| Compound | Case | Method | Remark | Log10 of the uptake rate on TiN(100) over that on SiO2 (150 °C) |
|---|---|---|---|---|
| uncovered TiN(100) compared with amorphous SiO2 having an OH density of 4.1 nm⁻² | initial uptake of (cyclopentadienyl)tris(dimethylamido)hafnium with no inhibitor, precursor supplied at 10 Pa | transition-state theory on optB88-vdW//r2SCAN+rVV10 (no better than guessing on published processes) | r2SCAN+rVV10 missed its lab check on sticking probabilities; first steps on ideal surfaces, not a film's selectivity; one patch of a glass that a learned potential made; the slab has a lower form; this approach missed its lab check on selectivity; uptake on TiN(100) may be too high | -0.2 |